Q: What does DFT-PBEsol give for neutral Pd on the Sb site (site 3 of 3) in tetragonal Pt3PdSr2Sb4 (P-4m2) (30-atom host supercell, chemical potentials taken from the elemental phases)?
A: The formation energy is 1.9 eV.

Task: estimate the HISS+SOC result for a cubic BiHgBaNa(110) slab (F-43m) (5.7 Å thick film).
Answer: calculated band gap 0.9 eV